DFT results

[DFT (LDA)] NaCl-type BaO with 1 Ca substituted for Ba per 16 formula units, stress-free R3m crystal, a ≤ b ≤ c along the pseudocubic cell edges (remark: not checked against measurements; the cell is polar, so this may be a frozen ferroelectric's response; includes local shifts around the defects): ionic polarisation (point-charge model, formal valences) = 7.0 μC cm⁻²
[DFT-PBEsol] Ir in Fm3̄m, #225, (11 9 1̄) free surface, off-cut from (110), not reconstructed (remark: not checked against measurements): γ_surf = 3.39 J m⁻²
[ωB97M-V/SMD//B3LYP-D4] transition state in the aqueous cleavage of the Hf-N bond of HfF3-NHHf(OH)3 (a cluster model of the oxidised surface of a nitride of Hf) by water, 3 further explicit waters, in pure water, hydrolysis; at this point: Hf-N breaks: Wiberg bond order (WBO) of the hafnium–nitrogen bond to the leaving group = 0.05, intrinsic atomic orbital (IAO) charge on the Hf center = 1.88 e, charge of the departing N atom in the intrinsic atomic orbital basis = -0.97 e
[RPBE//r2SCAN+rVV10] Ge(110) with a single hydrogen atom chemisorbed on each first-layer germanium atom, etch step (*Ge)(*GeH)2Ge(OH) + H2O(g) → (*GeH)2Ge(OH)2 + *GeH (H2O breaking the Ge-Ge back bond), 1.36 nm² slab model (remark: not checked against measurements): energy change on adsorption of the intact reactant (negative if bound) = -0.11 eV, ΔE_rxn from isolated reactants to product = 0.54 eV
[DFT (r2SCAN)] H_i near the Si₃N₄/GaN interfaces (polar faces of GaN), a-Si₃N₄/GaN(0001) (Ga face) interface 1, 5.0 Å into the a-Si₃N₄, 1 N bonded at q = +1, 1 Si bonded at q = -1 (remark: one site in one model; one charge is only metastable; its depth differs with its charge; the same calculation in HSE06 missed its lab check): +1/0 CTL relative to the GaN VBM = 3.92 eV, +1/-1 CTL relative to the GaN VBM = 2.44 eV
[optB88-vdW on rev-vdW-DF2 geometries] clean rutile SnO₂(110), ordered monolayer of the carboxylic acid C3H6O2 (R-COOH → RCOO* + H*, R = ethyl, H* on a surface anion), 3.11 × 10¹⁴ molecules/cm², 2 per cell (remark: this kind of calculation missed its lab check; sensitive to the slab's thickness; such changes were mostly too negative): work function change upon coating (vacuum level shift, no band bending) = -1.95 eV
[rev-vdW-DF2//r2SCAN+rVV10] bare (11̄02) surface of α-Al₂O₃, etch step *Al + *OH + HCl(g) → *Al-Cl + H2O(g) (HCl turning OH into H2O; once the site has reacted with 1 HCl), 1.22 nm² slab model (remark: not checked against measurements; a higher saddle may lie on the way; the saddle covers only a later part of the step; the saddle covers only part of the step): backward activation energy E_a,b (adsorbed products as reference) = 0.47 eV
[r2SCAN + transition-state theory with a kT/h prefactor] an O vacancy near the interface of GeO2 on Ge(001), 2.1 Å into the amorphous GeO2 from interface 1, total charge 0, reaction: Ge-Ge + H2O → Ge-OH + H-Ge (remark: one path at one site in one model; r2SCAN's zero-point terms may not suit the hybrids; not checked against measurements): log10 of the ZPE-corrected forward rate constant in s⁻¹ at 125 °C = -6.5, log10 of the ZPE-corrected forward rate constant in s⁻¹ at 400 °C = 1.7, log10 of the ZPE-corrected reverse rate constant in s⁻¹ at 125 °C = 2.4, log10 of the ZPE-corrected reverse rate constant in s⁻¹ at 400 °C = 6.9